Computed values

Zn3Pb3Se4Te2 (P3m1, trigonal) by r2SCAN => CBM effective mass 0.69 m_e
CuC2N3 (copper(I) dicyanamide) (Pnma, orthorhombic), +2% biaxial strain in the (001) plane by PBEsol (remark: doubtful) => CBM effective mass 0.62 m_e